Calculated properties

(cyclopentadienyl)tris(dimethylamido)hafnium adsorbed on a full inhibitor layer of trimethoxy(propyl)silane (bound by Si(nPr)(OMe)3 + H* → SiC5H13O2* + CH4O; 2.8 per nm²), less one molecule per cell, on a-SiO2 (4.1 OH/nm²) (1.45 nm² cell) was studied in r²SCAN+rVV10 (remark: one patch of a glass that a learned potential made; the adsorbed precursor has a lower state, perhaps behind a barrier; the slab has a lower form), where its shortest distance from the molecule's H to an inhibitor's Si equals 2.95 Å, its Hf height of the precursor above the pristine layer's top heavy atom equals 0.6 Å and its net molecular charge in the adsorbed state (Bader partitioning) equals 0.02 e.

Tetrakis(dimethylamido)hafnium adsorbed on a full inhibitor layer of bis(dimethylamino)dimethylsilane (bound by SiMe2(NMe2)2 + H* → SiC4H12N* + C2H7N; 1.8 per nm²) on a-Al2O3 (7.2 OH/nm²) (1.11 nm² cell) was studied in r²SCAN+rVV10 (remark: one patch of a glass that a learned potential made; the slab has a lower form), where its shortest distance from the molecule's H to an inhibitor's Si equals 2.95 Å, its Hf height of the precursor above the pristine layer's top heavy atom equals 3.0 Å and its net molecular charge in the adsorbed state (Bader partitioning) equals 0.01 e.